a-HfO₂ with an OH site density of 6.7 sites/nm², p-toluidine adsorbed, simulation cell cross-section 1.19 nm²; ωB97M-V//r2SCAN+rVV10 (remark: not checked against measurements; one patch of a glass that a learned potential made); molecular E_ads, negative for exothermic adsorption: -1.66 eV
the gas-phase dissociative ionization e⁻ + InH2(NHtBu) → InH(NHtBu) + H⁺ + 2 e⁻; ωB97M-V//ωB97X-D3(BJ) (remark: not checked against measurements); thermochemical onset at 0 K: 16.54 eV